Simulation summary

Crystal	Case	Functional	Remark	Quadrupole coupling C_Q of ¹¹⁵In [MHz]
reduced-density amorphous InGaZnO4 (ρ = 5.24 g cm⁻³)	In atom (bonded to 5 O; 3.14 Å from the defect) at an O vacancy holding one H (charge -1; as H on metal; the missing O was bonded to 2 Ga and 1 Zn; nearest metals Ga at 1.4 Å, Ga at 1.4 Å, Zn at 1.9 Å, Ga at 3.8 Å and In at 3.8 Å)	LAK on r²SCAN geometries	such values missed their lab check, which had only other elements; a learned potential made the glass; metals trap two of the electrons, and in HSE06 such forms are almost never as stable as charge +1	167